According to LAK + Boltzmann transport with a constant mean free path, Ba<sub>2</sub>MgIr<sub>4</sub>Ge<sub>4</sub> (#63) (r²SCAN geometry, b < a < c setting) (remark: the same calculation in r2SCAN missed its lab check; a component's sign depends on the scattering that is assumed; so anisotropic that a polycrystal's value can lie far from the mean) has an ordinary R<sub>H</sub> (B ∥ a, B → 0, 295 K) of 7.08 ×10⁻¹⁰ m³/C, a weak-field ordinary Hall coefficient at 295 K with the magnetic field along the b axis of 7.92 ×10⁻¹⁰ m³/C, a low-field ordinary Hall coefficient R<sub>H</sub> at 295 K for B ∥ c of 9.94 ×10⁻¹⁰ m³/C and a low-field ordinary Hall constant at 295 K, averaged over field directions (positive if hole-like) of 8.31 ×10⁻¹⁰ m³/C. At the r2SCAN + Boltzmann transport with a constant relaxation time level, CaPtSi (#62) (r²SCAN geometry, b < a < c setting) (remark: this method missed its lab check on Hall coefficients for a constant mean free path; a component's sign depends on the scattering that is assumed) shows an ordinary R<sub>H</sub> (B ∥ a, B → 0, 295 K) of 3.57 ×10⁻¹⁰ m³/C, a weak-field ordinary Hall coefficient at 295 K with the magnetic field along the b axis of -2.26 ×10⁻¹⁰ m³/C, a low-field ordinary Hall coefficient R<sub>H</sub> at 295 K for B ∥ c of 1.25 ×10⁻¹⁰ m³/C and a low-field ordinary Hall constant at 295 K, averaged over field directions (positive if hole-like) of 0.850 ×10⁻¹⁰ m³/C. According to LAK + Boltzmann transport with a constant relaxation time, LuRhSn (#189) (cell and coordinates from the r²SCAN meta-GGA) (remark: the same calculation in r2SCAN missed its lab check on Hall coefficients for a constant mean free path) has an ordinary R<sub>H</sub> (B ∥ a, B → 0, 295 K) of 1.52 ×10⁻¹⁰ m³/C, a low-field ordinary Hall coefficient R<sub>H</sub> at 295 K for B ∥ c of 9.33 ×10⁻¹⁰ m³/C and a low-field ordinary Hall constant at 295 K, averaged over field directions (positive if hole-like) of 4.12 ×10⁻¹⁰ m³/C. At the PBEsol + Boltzmann transport with a constant relaxation time level, jacutingaite (HgPt<sub>2</sub>Se<sub>3</sub>) (cell and coordinates from the r²SCAN meta-GGA) (remark: the same calculation in r2SCAN missed its lab check on Hall coefficients for a constant mean free path) shows an ordinary R<sub>H</sub> (B ∥ a, B → 0, 295 K) of -92.1 ×10⁻¹⁰ m³/C, a low-field ordinary Hall coefficient R<sub>H</sub> at 295 K for B ∥ c of -69.6 ×10⁻¹⁰ m³/C and a low-field ordinary Hall constant at 295 K, averaged over field directions (positive if hole-like) of -84.6 ×10⁻¹⁰ m³/C. According to LAK + Boltzmann transport with a constant mean free path, YPdSi (#59) (r2SCAN cell and atomic positions, with b > c > a) (remark: the same calculation in r2SCAN missed its lab check; a component's sign depends on the scattering that is assumed; so anisotropic that a polycrystal's value can lie far from the mean) has an ordinary R<sub>H</sub> (B ∥ a, B → 0, 295 K) of -0.212 ×10⁻¹⁰ m³/C, a weak-field ordinary Hall coefficient at 295 K with the magnetic field along the b axis of 8.71 ×10⁻¹⁰ m³/C, a low-field ordinary Hall coefficient R<sub>H</sub> at 295 K for B ∥ c of 3.97 ×10⁻¹⁰ m³/C and a low-field ordinary Hall constant at 295 K, averaged over field directions (positive if hole-like) of 4.15 ×10⁻¹⁰ m³/C. According to HSE06 + Boltzmann transport with a constant mean free path, ScAuSi (#187) (cell and coordinates from the r²SCAN meta-GGA) (remark: the same calculation in r2SCAN missed its lab check; a component's sign depends on the scattering that is assumed) has an ordinary R<sub>H</sub> (B ∥ a, B → 0, 295 K) of -38.9 ×10⁻¹⁰ m³/C, a low-field ordinary Hall coefficient R<sub>H</sub> at 295 K for B ∥ c of 84.2 ×10⁻¹⁰ m³/C and a low-field ordinary Hall constant at 295 K, averaged over field directions (positive if hole-like) of 2.16 ×10⁻¹⁰ m³/C. At the PBEsol + Boltzmann transport with a constant mean free path level, Pt<sub>3</sub>Ga (#140) (cell and coordinates from the r²SCAN meta-GGA) (remark: the same calculation in r2SCAN missed its lab check; the lattice has imaginary phonons at 295 K in one or more functionals; the mean Hall coefficient's sign depends on the scattering that is assumed) shows an ordinary R<sub>H</sub> (B ∥ a, B → 0, 295 K) of -1.09 ×10⁻¹⁰ m³/C, a low-field ordinary Hall coefficient R<sub>H</sub> at 295 K for B ∥ c of -0.047 ×10⁻¹⁰ m³/C and a low-field ordinary Hall constant at 295 K, averaged over field directions (positive if hole-like) of -0.741 ×10⁻¹⁰ m³/C. At the r2SCAN + Boltzmann transport with a constant relaxation time level, CaGe (#63) (r2SCAN cell and atomic positions, with b > a > c) (remark: this method missed its lab check on Hall coefficients for a constant mean free path; the mean Hall coefficient's sign depends on the scattering that is assumed; so anisotropic that a polycrystal's value can lie far from the mean) shows an ordinary R<sub>H</sub> (B ∥ a, B → 0, 295 K) of -5.40 ×10⁻¹⁰ m³/C, a weak-field ordinary Hall coefficient at 295 K with the magnetic field along the b axis of 10.9 ×10⁻¹⁰ m³/C, a low-field ordinary Hall coefficient R<sub>H</sub> at 295 K for B ∥ c of 2.83 ×10⁻¹⁰ m³/C and a low-field ordinary Hall constant at 295 K, averaged over field directions (positive if hole-like) of 2.78 ×10⁻¹⁰ m³/C. At the HSE06 + Boltzmann transport with a constant mean free path level, Cu3P (P63cm) (r2SCAN structure) (remark: the same calculation in r2SCAN missed its lab check; a component's sign depends on the scattering that is assumed) shows an ordinary R<sub>H</sub> (B ∥ a, B → 0, 295 K) of 39.6 ×10⁻¹⁰ m³/C, a low-field ordinary Hall coefficient R<sub>H</sub> at 295 K for B ∥ c of 150 ×10⁻¹⁰ m³/C and a low-field ordinary Hall constant at 295 K, averaged over field directions (positive if hole-like) of 76.3 ×10⁻¹⁰ m³/C. According to HSE06 + Boltzmann transport with a constant mean free path, LaRe<sub>2</sub>Si<sub>2</sub> (#74) (r²SCAN geometry, a < b < c setting) (remark: the same calculation in r2SCAN missed its lab check; a component's sign depends on the scattering that is assumed; so anisotropic that a polycrystal's value can lie far from the mean) has an ordinary R<sub>H</sub> (B ∥ a, B → 0, 295 K) of -8.84 ×10⁻¹⁰ m³/C, a weak-field ordinary Hall coefficient at 295 K with the magnetic field along the b axis of 4.71 ×10⁻¹⁰ m³/C, a low-field ordinary Hall coefficient R<sub>H</sub> at 295 K for B ∥ c of -1.27 ×10⁻¹⁰ m³/C and a low-field ordinary Hall constant at 295 K, averaged over field directions (positive if hole-like) of -1.80 ×10⁻¹⁰ m³/C. At the LAK + Boltzmann transport with a constant mean free path level, Ti5Ge3 (P63/mcm) (r2SCAN structure) (remark: the same calculation in r2SCAN missed its lab check; a component's sign depends on the scattering that is assumed) shows an ordinary R<sub>H</sub> (B ∥ a, B → 0, 295 K) of 0.018 ×10⁻¹⁰ m³/C, a low-field ordinary Hall coefficient R<sub>H</sub> at 295 K for B ∥ c of 1.94 ×10⁻¹⁰ m³/C and a low-field ordinary Hall constant at 295 K, averaged over field directions (positive if hole-like) of 0.657 ×10⁻¹⁰ m³/C. At the HSE06 + Boltzmann transport with a constant mean free path level, LiRhSn<sub>4</sub> (#140) (cell and coordinates from the r²SCAN meta-GGA) (remark: the same calculation in r2SCAN missed its lab check; a component's sign depends on the scattering that is assumed; may not be converged; so anisotropic that a polycrystal's value can lie far from the mean) shows an ordinary R<sub>H</sub> (B ∥ a, B → 0, 295 K) of -4.41 ×10⁻¹⁰ m³/C, a low-field ordinary Hall coefficient R<sub>H</sub> at 295 K for B ∥ c of 5.77 ×10⁻¹⁰ m³/C and a low-field ordinary Hall constant at 295 K, averaged over field directions (positive if hole-like) of -1.02 ×10⁻¹⁰ m³/C. According to r2SCAN + Boltzmann transport with a constant relaxation time, YRh<sub>2</sub>Si (#194) (cell and coordinates from the r²SCAN meta-GGA) (remark: this method missed its lab check on Hall coefficients for a constant mean free path; a component's sign depends on the scattering that is assumed; so anisotropic that a polycrystal's value can lie far from the mean) has an ordinary R<sub>H</sub> (B ∥ a, B → 0, 295 K) of 5.67 ×10⁻¹⁰ m³/C, a low-field ordinary Hall coefficient R<sub>H</sub> at 295 K for B ∥ c of 10.5 ×10⁻¹⁰ m³/C and a low-field ordinary Hall constant at 295 K, averaged over field directions (positive if hole-like) of 7.27 ×10⁻¹⁰ m³/C. According to r2SCAN+SOC + Boltzmann transport with a constant mean free path, LiTl (Pm-3m) (r2SCAN structure) (remark: the same calculation in r2SCAN missed its lab check) has an ordinary Hall effect (OHE) coefficient at 295 K (weak field, negative for electrons) of -0.323 ×10⁻¹⁰ m³/C. At the r2SCAN + Boltzmann transport with a constant mean free path level, CsCl-type rhodium aluminide (cell and coordinates from the r²SCAN meta-GGA) (remark: this method missed its lab check; the mean Hall coefficient's sign depends on the scattering that is assumed) shows an ordinary Hall effect (OHE) coefficient at 295 K (weak field, negative for electrons) of -2.04 ×10⁻¹⁰ m³/C. According to HSE06 + Boltzmann transport with a constant relaxation time, Hf<sub>2</sub>Be<sub>17</sub> (#166) (cell and coordinates from the r²SCAN meta-GGA) (remark: the same calculation in r2SCAN missed its lab check on Hall coefficients for a constant mean free path) has an ordinary R<sub>H</sub> (B ∥ a, B → 0, 295 K) of 3.52 ×10⁻¹⁰ m³/C, a low-field ordinary Hall coefficient R<sub>H</sub> at 295 K for B ∥ c of 2.28 ×10⁻¹⁰ m³/C and a low-field ordinary Hall constant at 295 K, averaged over field directions (positive if hole-like) of 3.11 ×10⁻¹⁰ m³/C.